Simulation summary

1. hexagonal TiAuAl [#187]: EAM (force field) (remark: doubtful: it relaxed to a cell whose proportions differ from the given one's by over 8%) lowest Γ-point phonon frequency excluding acoustic modes (imaginary reported as negative) -30.51 cm-1
2. YScIn2N4 [P21/m]: PBEsol lowest Γ-point phonon frequency excluding acoustic modes (imaginary reported as negative) 84.73 cm-1
3. monoclinic La$_{3}$Co$_{2}$Ga$_{3}$ [#12]: PBEsol lowest Γ-point phonon frequency excluding acoustic modes (imaginary reported as negative) 13.83 cm-1
4. Ti2WGe2 [P4/mbm]: PBEsol lowest Γ-point phonon frequency excluding acoustic modes (imaginary reported as negative) 87.63 cm-1
5. orthorhombic ordered In$_{0.8}$Al$_{0.2}$As$_{0.4}$Sb$_{0.6}$ [#44]: PBEsol lowest Γ-point phonon frequency excluding acoustic modes (imaginary reported as negative) 31.86 cm-1
6. hexagonal Mn$_{2}$Te$_{3}$ [#193]: PBEsol lowest Γ-point phonon frequency excluding acoustic modes (imaginary reported as negative) 72.80 cm-1
7. tetragonal Ti$_{3}$IrRh$_{2}$ [#123]: MACE-MPA-0 (machine-learned potential) lowest Γ-point phonon frequency excluding acoustic modes (imaginary reported as negative) 53.16 cm-1
8. tetragonal MgSc$_{2}$Au$_{2}$ [#127]: PET-OMat-S (machine-learned potential) lowest Γ-point phonon frequency excluding acoustic modes (imaginary reported as negative) 55.53 cm-1
9. monoclinic TaPdNiTe$_{3}$ [#11]: rVV10 lowest Γ-point phonon frequency excluding acoustic modes (imaginary reported as negative) 40.33 cm-1
10. tetragonal FeCoPdNi [#99]: EAM (force field) lowest Γ-point phonon frequency excluding acoustic modes (imaginary reported as negative) 123.2 cm-1
11. trigonal CsScGeBr$_{6}$ [#149]: PBEsol lowest Γ-point phonon frequency excluding acoustic modes (imaginary reported as negative) 20.92 cm-1, average high-frequency dielectric constant 3.682, directionally averaged long-wavelength refractive index 1.919
12. MnFe2CoNi2 [P4mm]: MEAM (force field) lowest Γ-point phonon frequency excluding acoustic modes (imaginary reported as negative) 83.68 cm-1